Computed values

Calculations on the product complex of the gas-phase silylation IrCp(CO)2 + SiH4 → Ir(SiH3)(CO)2 + CpH (singlet) with ωB97X-D3(BJ) yield a relative entropy at 298 K and 1 bar (vs. separated reactants) of -147.5 J/(mol K) and a q_Hirshfeld (first reactant fragment) of 0.09 e. Calculations on the pre-reaction complex of the gas-phase ligand exchange VCl4 + Al(CH3)3 → V(CH3)Cl3 + Al(CH3)2Cl (doublet spin state) with ωB97X-D3(BJ) yield a relative entropy at 298 K and 1 bar (vs. separated reactants) of -152.1 J/(mol K), a q_Hirshfeld (first reactant fragment) of 0.22 e and a net spin population on the first reactant fragment of 1.00. With ωB97X-D3(BJ), we obtain for the reactant complex of the gas-phase silylation IrCl3 + Si2H6 → Ir(SiH3)Cl2 + SiH3Cl (triplet) a relative entropy at 298 K and 1 bar (vs. separated reactants) of -171.8 J/(mol K), a r(Ir–H) for the extra bond linking the two reactants of 1.72 Å, an order of the additional iridium-hydrogen bond between the two reacting species from Mayer analysis of 0.42, a r(Ir–Si) for the extra bond linking the two reactants of 2.62 Å, an order of the additional iridium-silicon bond between the two reacting species from Mayer analysis of 0.41 and a q_Hirshfeld (first reactant fragment) of -0.31 e. Calculations on the reactant complex of the gas-phase reaction WCl5 + cyclo[OSiH2OSiH2OSiH2] → W(OSiH2OSiH2OSiH2Cl)Cl4 (doublet; second reactant: a molecular model of a siloxane ring of three Si; surface modeled: silica) with ωB97X-D3(BJ) yield a relative entropy at 298 K and 1 bar (vs. separated reactants) of -175.7 J/(mol K), a q_Hirshfeld (first reactant fragment) of -0.05 e and a net spin population on the first reactant fragment of 0.98. With ωB97X-D3(BJ), we obtain for the product complex of the gas-phase ligand exchange InF3 + Al(CH3)3 → In(CH3)F2 + Al(CH3)2F (singlet) a relative entropy at 298 K and 1 bar (vs. separated reactants) of -161.2 J/(mol K), a r(F–Al) for the extra bond linking the two reactants of 1.82 Å, an order of the additional fluorine-aluminum bond between the two reacting species from Mayer analysis of 0.63 and a q_Hirshfeld (first reactant fragment) of -0.06 e. Calculations on the reactant complex of the gas-phase reaction MoH2Cp2 + Si(OH)4 → MoH2(OSi(OH)3)Cp + CpH (singlet; second reactant: a molecular model of a silanol, in a model with no Si-H; surface modeled: silica) with ωB97X-D3(BJ) yield a relative entropy at 298 K and 1 bar (vs. separated reactants) of -156.9 J/(mol K) and a q_Hirshfeld (first reactant fragment) of 0.07 e. With ωB97X-D3(BJ), we obtain for the reactant complex of the gas-phase protolysis RhCp(CO)2 + HCOOH → Rh(HCOO)(CO)2 + CpH (spin multiplicity 1) a relative entropy at 298 K and 1 bar (vs. separated reactants) of -154.2 J/(mol K) and a q_Hirshfeld (first reactant fragment) of 0.08 e. With ωB97X-D3(BJ), we obtain for the initial complex formed between TaBr5 and CH3OH in the gas phase before protolytic cleavage to Ta(CH3O)Br4 and HBr (spin multiplicity 1) a relative entropy at 298 K and 1 bar (vs. separated reactants) of -146.7 J/(mol K) and a q_Hirshfeld (first reactant fragment) of -0.21 e. Calculations on the exit-channel complex of the gas-phase NbF5 + SiHCl3 → Nb(SiCl3)F4 + HF silylation (spin multiplicity 1) with ωB97X-D3(BJ) yield a relative entropy at 298 K and 1 bar (vs. separated reactants) of -143.9 J/(mol K) and a q_Hirshfeld (first reactant fragment) of -0.09 e. With ωB97X-D3(BJ), we obtain for the product complex for the gas-phase protonolysis reaction Ir(CH2CHCH2)(CO)3 + HI → IrI(CO)3 + CH3CHCH2 (spin multiplicity 1) a relative entropy at 298 K and 1 bar (vs. separated reactants) of -143.8 J/(mol K) and a q_Hirshfeld (first reactant fragment) of 0.24 e. Calculations on the complex of RuHF4 with SiH3SiH2F formed when RuF5 and Si2H6 exchange ligands in the gas phase (spin multiplicity 4) with ωB97X-D3(BJ) yield a relative entropy at 298 K and 1 bar (vs. separated reactants) of -123.0 J/(mol K), a q_Hirshfeld (first reactant fragment) of -0.25 e and a net spin population on the first reactant fragment of 3.02. With ωB97X-D3(BJ), we obtain for the reactant complex for gas-phase abstraction from RuCl2(CO)3 by atomic hydrogen to give RuCl(CO)3 and HCl (doublet spin state) a relative entropy at 298 K and 1 bar (vs. separated reactants) of -94.9 J/(mol K), a r(Ru–H) for the extra bond linking the two reactants of 1.59 Å, an order of the additional ruthenium-hydrogen bond between the two reacting species from Mayer analysis of 0.88, a q_Hirshfeld (first reactant fragment) of 0.06 e and a net spin population on the first reactant fragment of 1.00. Calculations on the reactant complex of the gas-phase insertion AlH(CH3)2 + SiF2 → AlH(SiF2CH3)(CH3) (singlet) with ωB97X-D3(BJ) yield a relative entropy at 298 K and 1 bar (vs. separated reactants) of -166.1 J/(mol K), a r(Al–F) for the extra bond linking the two reactants of 1.85 Å, an order of the additional aluminum-fluorine bond between the two reacting species from Mayer analysis of 0.53, a r(H–Si) for the extra bond linking the two reactants of 1.73 Å, an order of the additional hydrogen-silicon bond between the two reacting species from Mayer analysis of 0.52 and a q_Hirshfeld (first reactant fragment) of 0.08 e. With ωB97X-D3(BJ), we obtain for the gas-phase pre-insertion complex of ZrCl4 and SiCl2 leading to Zr(SiCl3)Cl3 (spin multiplicity 1) a relative entropy at 298 K and 1 bar (vs. separated reactants) of -177.4 J/(mol K), a r(Zr–Cl) for the extra bond linking the two reactants of 2.68 Å, an order of the additional zirconium-chlorine bond between the two reacting species from Mayer analysis of 0.42 and a q_Hirshfeld (first reactant fragment) of -0.11 e. With ωB97X-D3(BJ), we obtain for the product complex of the gas-phase reaction Hf(CH3O)(MeCp)2(CH3) + Si(NH2)4 → Hf(NHSi(NH2)3)(CH3O)(MeCp)(CH3) + MeCpH (singlet; second reactant: a molecular model of an amino group; surface modeled: silicon nitride; MeCpH: 1-methylcyclopentadiene) a relative entropy at 298 K and 1 bar (vs. separated reactants) of -156.6 J/(mol K), a r(Hf–N) for the extra bond linking the two reactants of 2.40 Å, an order of the additional hafnium-nitrogen bond between the two reacting species from Mayer analysis of 0.40 and a q_Hirshfeld (first reactant fragment) of 0.03 e. With ωB97X-D3(BJ), we obtain for the reactant complex of the gas-phase ligand exchange GeCl4 + Al(C2H5)3 → GeCl3CH2CH3 + Al(C2H5)2Cl (singlet) a relative entropy at 298 K and 1 bar (vs. separated reactants) of -164.3 J/(mol K) and a q_Hirshfeld (first reactant fragment) of 0.25 e. With ωB97X-D3(BJ), we obtain for the reactant complex (RC) of the oxidative addition RhCl(CO)(g) + SiH2Cl2(g) → Rh(SiH2Cl)Cl2(CO)(g) (multiplicity = 3) a relative entropy at 298 K and 1 bar (vs. separated reactants) of -145.2 J/(mol K), a r(Rh–Cl) for the extra bond linking the two reactants of 2.76 Å, an order of the additional rhodium-chlorine bond between the two reacting species from Mayer analysis of 0.22, a q_Hirshfeld (first reactant fragment) of -0.16 e and a net spin population on the first reactant fragment of 1.87. With ωB97X-D3(BJ), we obtain for the product complex of the gas-phase reaction CH3C(O)OH + Si(OH)3(Si(OH)3) → SiH(OH)3 + Si(OH)3(OC(O)(CH3)) (singlet; second reactant: a molecular model of an oxygen vacancy, which is an Si-Si bond; surface modeled: silica) a relative entropy at 298 K and 1 bar (vs. separated reactants) of -177.4 J/(mol K) and a q_Hirshfeld (first reactant fragment) of -0.23 e. With ωB97X-D3(BJ), we obtain for the product complex of the gas-phase ligand exchange Al(CH3)3 + BH3 → AlH(CH3)2 + BH2CH3 (singlet) a relative entropy at 298 K and 1 bar (vs. separated reactants) of -151.9 J/(mol K), a r(Al–B) for the extra bond linking the two reactants of 2.19 Å, an order of the additional aluminum-boron bond between the two reacting species from Mayer analysis of 0.34, a r(Al–H) for the extra bond linking the two reactants of 1.75 Å, an order of the additional aluminum-hydrogen bond between the two reacting species from Mayer analysis of 0.43 and a q_Hirshfeld (first reactant fragment) of 0.15 e. With ωB97X-D3(BJ), we obtain for the reactant complex of the gas-phase reaction HfCp2Cl2 + Si(OH)2(OSiH3)2 → Hf(OSi(OH)(OSiH3)2)CpCl2 + CpH (singlet; second reactant: a molecular model of a geminal silanol; surface modeled: silica) a relative entropy at 298 K and 1 bar (vs. separated reactants) of -200.3 J/(mol K) and a q_Hirshfeld (first reactant fragment) of 0.08 e. With ωB97X-D3(BJ), we obtain for the complex of MoH(O)Cl2 with Al(CH3)2Cl formed when MoOCl3 and AlH(CH3)2 exchange ligands in the gas phase (doublet spin state) a relative entropy at 298 K and 1 bar (vs. separated reactants) of -188.7 J/(mol K), a r(Cl–Al) for the extra bond linking the two reactants of 2.31 Å, an order of the additional chlorine-aluminum bond between the two reacting species from Mayer analysis of 0.55, a q_Hirshfeld (first reactant fragment) of 0.01 e and a net spin population on the first reactant fragment of 0.98. Calculations on the complex of MoO(C2H5)Cl3 with Al(C2H5)2Cl formed when MoOCl4 and Al(C2H5)3 exchange ligands in the gas phase (spin multiplicity 1) with ωB97X-D3(BJ) yield a relative entropy at 298 K and 1 bar (vs. separated reactants) of -193.9 J/(mol K), a r(Mo–H) for the extra bond linking the two reactants of 2.26 Å, an order of the additional molybdenum-hydrogen bond between the two reacting species from Mayer analysis of 0.14, a r(Cl–Al) for the extra bond linking the two reactants of 2.30 Å, an order of the additional chlorine-aluminum bond between the two reacting species from Mayer analysis of 0.58 and a q_Hirshfeld (first reactant fragment) of -0.04 e. With ωB97X-D3(BJ), we obtain for the complex of In(C2H5)(CH3)2 with Zn(C2H5)(CH3) formed when In(CH3)3 and Zn(C2H5)2 exchange ligands in the gas phase (spin multiplicity 1) a relative entropy at 298 K and 1 bar (vs. separated reactants) of -184.1 J/(mol K) and a q_Hirshfeld (first reactant fragment) of -0.07 e. With ωB97X-D3(BJ), we obtain for the pre-reaction complex of the gas-phase ligand exchange PtF6 + Si2H6 → PtHF5 + SiH3SiH2F (multiplicity = 3) a relative entropy at 298 K and 1 bar (vs. separated reactants) of -101.0 J/(mol K), a q_Hirshfeld (first reactant fragment) of -0.36 e and a net spin population on the first reactant fragment of 1.03.